DFT results

a regular Hf atom (as a self-trapping site) near the interface of HfO2/SiO2 on Si(001) (model 2) (0.5 Å into the amorphous SiO2 from interface 2, the first interface of SiO2 with HfO2, at a site bonded to 5 O, Fermi level at the VBM of Si) was studied in hybrid DFT (HSE06) (remark: one site in one model; not checked against measurements), where its formation energy from the neutral site as built, charge 0 equals 0.00 eV.